{"compound": "Tl2HgBr2Cl2", "space_group": "C2/m", "method": "HSE06", "calculated direct band gap [eV]": 2.55, "calculated energy gap including spin-orbit interaction [eV]": 2.45, "calculated direct gap E_g,dir with spin-orbit coupling included [eV]": 2.48}
{"compound": "InSbO₃", "space_group": "R3m", "method": "HSE06", "calculated direct band gap [eV]": 4.94, "calculated energy gap including spin-orbit interaction [eV]": 4.18, "calculated direct gap E_g,dir with spin-orbit coupling included [eV]": 4.93}
{"compound": "C₁₂H₆Li₂O₄", "space_group": "P2₁/c", "method": "HSE06", "calculated direct band gap [eV]": 3.29, "calculated energy gap including spin-orbit interaction [eV]": 3.26}
{"compound": "CaNiCrO(PO₄)₂", "space_group": "Pnma", "method": "HSE06", "calculated direct band gap [eV]": 2.69}